With LAK on r2SCAN geometries, we obtain for an In atom (bonded to 5 O; to 6 O without the defect; 2.28 Å from the defect) at an O vacancy (charge +2; the missing O was bonded to 2 In and 1 Zn; nearest metals In at 2.3 Å, Zn at 2.6 Å, Zn at 2.8 Å, In at 2.9 Å and Zn at 3.2 Å) in amorphous In-Ga-Zn oxide (In:Ga:Zn = 2:1:2) (remark: such values missed their lab check, which had only other elements; a learned potential made the glass) a ¹¹⁵In nuclear quadrupole coupling constant (C_Q) of 241 MHz.
With HSE06 on r2SCAN geometries, we obtain for an In atom (bonded to 5 O; to 6 O without the defect; 2.52 Å from the defect) at an O vacancy (charge +2; the missing O was bonded to 4 In; nearest metals In at 2.1 Å, In at 2.2 Å, In at 2.5 Å, In at 2.6 Å and Zn at 3.4 Å) in In-Ga-Zn oxide (amorphous, 10:1:1 metal atomic ratio) (remark: such values missed their lab check, which had only other elements; a learned potential made the glass; the sign means little, as η is near 1) a ¹¹⁵In nuclear quadrupole coupling constant (C_Q) of -132 MHz.
Calculations on an In atom (bonded to 4 O and 1 H; to 5 O without the defect; 2.00 Å from the defect) at an O vacancy holding one H (charge -1; as H on metal; the missing O was bonded to 2 In, 1 Ga and 1 Zn; nearest metals Ga at 2.1 Å, In at 2.2 Å, Zn at 2.2 Å, In at 2.4 Å and Zn at 3.2 Å) in In-Ga-Zn oxide (amorphous, 1:3:2 metal atomic ratio) with LAK on r2SCAN geometries (remark: such values missed their lab check, which had only other elements; a learned potential made the glass; it may ionize in a larger cell; metals trap two of the electrons, and in HSE06 such forms are almost never as stable as charge +1) yield a ¹¹⁵In nuclear quadrupole coupling constant (C_Q) of 250 MHz.
With LAK on r2SCAN geometries, we obtain for an In atom (bonded to 5 O and 1 H; to 6 O without the defect; 2.19 Å from the defect) at interstitial H (charge -1; as H on metal; nearest metals Ga at 1.7 Å, In at 2.2 Å, In at 2.8 Å, Ga at 2.9 Å and Ga at 3.1 Å) in amorphous In-Ga oxide (In:Ga = 2:1) (remark: such values missed their lab check, which had only other elements; a learned potential made the glass; the structure isn't a minimum in HSE06; usually not the lowest form at this charge) a ¹¹⁵In nuclear quadrupole coupling constant (C_Q) of -319 MHz.
Calculations on an In atom (bonded to 6 O; 2.09 Å from the defect) at an O vacancy (charge +2; the missing O was bonded to 3 In; nearest metals In at 1.9 Å, In at 2.1 Å, In at 3.0 Å, In at 3.6 Å and In at 3.7 Å) in non-crystalline In-Zn oxide of metal composition In:Zn = 5:1 with HSE06 on r2SCAN geometries (remark: such values missed their lab check, which had only other elements; a learned potential made the glass; includes a lasting rearrangement of the glass) yield a ¹¹⁵In nuclear quadrupole coupling constant (C_Q) of 186 MHz.
Calculations on an In atom (bonded to 5 O; 3.80 Å from the defect) at an O vacancy with one H 2.3 Å away (charge -1; as H on metal; the missing O was bonded to 2 In and 2 Zn; the metals nearest to the vacant site are Zn at 1.6 Å, In at 1.8 Å, Zn at 1.9 Å, In at 2.3 Å and Ga at 3.4 Å) in a-InGaZnO4 (cooling rate 270 K/ps) with LAK on r2SCAN geometries (remark: such values missed their lab check, which had only other elements; a learned potential made the glass; it may ionize in a larger cell; metals trap two of the electrons, and in HSE06 such forms are almost never as stable as charge +1) yield a ¹¹⁵In nuclear quadrupole coupling constant (C_Q) of 311 MHz.
Calculations on an In atom (bonded to 6 O and 1 H; to 6 O without the defect; 2.43 Å from the defect) at interstitial H (charge -1; as H on metal; nearest metals In at 1.9 Å, In at 1.9 Å, In at 2.4 Å, In at 3.1 Å and In at 3.2 Å) in non-crystalline In-Ga oxide of metal composition In:Ga = 3:1 with HSE06 on r2SCAN geometries (remark: such values missed their lab check, which had only other elements; a learned potential made the glass; usually not the lowest form at this charge; the sign means little, as η is near 1) yield a ¹¹⁵In nuclear quadrupole coupling constant (C_Q) of -236 MHz.
With LAK on r2SCAN geometries, we obtain for an In atom (bonded to 5 O; 3.99 Å from the defect) at interstitial H (charge -1; as H on metal; nearest metals Zn at 1.6 Å, Zn at 2.2 Å, Zn at 2.7 Å, In at 2.8 Å and Zn at 3.0 Å) in non-crystalline In-Zn oxide of metal composition In:Zn = 2:1 (remark: such values missed their lab check, which had only other elements; a learned potential made the glass; usually not the lowest form at this charge; includes a lasting rearrangement of the glass) a ¹¹⁵In nuclear quadrupole coupling constant (C_Q) of -84 MHz.
Calculations on an In atom (bonded to 5 O; 3.38 Å from the defect) at interstitial H (charge +1; as a hydroxyl; nearest metals Zn at 2.5 Å, In at 2.7 Å, Zn at 2.7 Å, In at 2.8 Å and Ga at 3.1 Å) in In-Ga-Zn oxide (amorphous, 2:3:1 metal atomic ratio) with LAK on r2SCAN geometries (remark: such values missed their lab check, which had only other elements; a learned potential made the glass; includes a lasting rearrangement of the glass) yield a ¹¹⁵In nuclear quadrupole coupling constant (C_Q) of 222 MHz.
Calculations on an In atom (with a share of the trapped electrons; neighbours O at 2.08, 2.09 and 2.17 Å; nearest metal In at 3.04 Å; 1.5 Å from the defect) at an O vacancy (charge 0; the missing O was bonded to 2 In and 2 Zn; nearest metals In at 1.5 Å, In at 2.0 Å, Zn at 2.5 Å, Zn at 2.9 Å and Zn at 3.0 Å) in non-crystalline In-Zn oxide of metal composition In:Zn = 1:3 with HSE06 on r2SCAN geometries (remark: such values missed their lab check, which had only other elements; a learned potential made the glass; includes a lasting rearrangement of the glass) yield a ¹¹⁵In nuclear quadrupole coupling constant (C_Q) of 250 MHz and a quadrupole asymmetry parameter η of 0.27.
Calculations on an In atom (bonded to 5 O; 2.83 Å from the defect) at interstitial H (charge -1; as H on metal; nearest metals Zn at 1.6 Å, In at 1.9 Å, In at 2.8 Å, Ga at 3.1 Å and In at 3.4 Å) in amorphous In-Ga-Zn oxide (In:Ga:Zn = 3:2:1) with DFT-r2SCAN (remark: such values missed their lab check, which had only other elements; a learned potential made the glass; usually not the lowest form at this charge; includes a lasting rearrangement of the glass) yield a ¹¹⁵In nuclear quadrupole coupling constant (C_Q) of 252 MHz and a quadrupole asymmetry parameter η of 0.46.
With LAK on r2SCAN geometries, we obtain for an In atom (bonded to 5 O at 2.08 to 2.23 Å) in amorphous In-Ga-Zn oxide (In:Ga:Zn = 1:1:2) (defect-free, quenched sample 8) (remark: such values missed their lab check, which had only other elements; a learned potential made the glass) a ¹¹⁵In nuclear quadrupole coupling constant (C_Q) of -230 MHz.